Within a collision-limit estimate on r2SCAN-D4//PBE0-D3(BJ), the gas-phase reaction NiCl2(PMe3)2 → NiCl(PMe3)2 + Cl (remark: not checked against measurements; a ground state's spin is unsure) is found to have a log10(k∞,max/s⁻¹) at 200 °C of -19.4, a log10(k∞,max/s⁻¹) at 300 °C of -12.9 and a log10(k∞,max/s⁻¹) at 400 °C of -8.3. gaseous MoCp(NH2)2⁺ (triplet, cation of: diamido(cyclopentadienyl)molybdenum) was studied in ωB97M-V//ωB97X-D3(BJ) (remark: a ground state's spin is unsure), where its ΔE(triplet → singlet) excluding zero-point energy equals 0.09 eV. Within PBEsol, Mo at the Σ11 (113)[11̄0] STGB of Ir (fcc) (with 1.17 solute atoms per square nanometre) (remark: the same calculation in r2SCAN missed its lab check; the solute's site lies off the boundary plane) is found to have a ΔE_seg of the lowest-energy segregation site vs. the most stable bulk Ir site (negative = favourable) of -0.05 eV. An O atom (bonded to 3 In and 1 Zn; 3.27 Å from the defect) at interstitial H (charge -1; as H on metal; nearest metals Zn at 1.7 Å, In at 1.8 Å, Zn at 2.7 Å, Zn at 2.8 Å and Zn at 2.8 Å) in amorphous In-Zn-O with In:Zn = 1:1 was studied in r2SCAN (remark: such values missed their lab check; a learned potential made the glass; usually not the lowest form at this charge), where its nuclear quadrupole coupling constant C_Q of ¹⁷O equals -2.59 MHz and its asymmetry parameter of the nuclear quadrupole interaction equals 0.59. A pair made of a H interstitial and Si incorporated on the Al sublattice in alpha-Al₂O₃ (R3̄c, no. 167) (charge +1, spin 1/2, about C1 symmetry, nucleus: O with 1 Si at 1.84 Å, 3 Al at 1.91 to 2.01 Å and 1 H at 2.06 Å, 2.06 Å from the atom with the most spin) was studied in DD-PBE0 on HSE06 geometries (remark: this charge is never the stable one; the sign means little, as η is near 1), where its eQV_zz/h at the ¹⁷O nucleus equals 2.99 MHz. Within PBE0-D3(BJ)//ωB97X-D3(BJ), the formation of the CBrI⁺/Br⁻ ion pair in electron collisions with free CBr₂I molecules (remark: not checked against measurements) is found to have a thermochemical reaction threshold ΔE(0 K) of 7.63 eV. Within harmonic transition-state theory on RPBE//rev-vdW-DF2, CF₂C(O)O(a) → CFC(O)O(a) + F(a) on the Ru(0001) facet is found to have a log₁₀ of the forward rate constant k_f (s⁻¹) at 200 °C of 7.5, a log₁₀ of the forward rate constant k_f (s⁻¹) at 300 °C of 8.4, a log₁₀ of the forward rate constant k_f (s⁻¹) at 400 °C of 9.1 and a common logarithm of the rate constant of the back reaction in s⁻¹ per site, at 300 °C and unit coverages of 4.3. gaseous Rh(CH3O)Cl2 was studied in PBE0-D3(BJ)//ωB97X-D3(BJ), where its triplet energy relative to the singlet state equals 2.0 kJ/mol.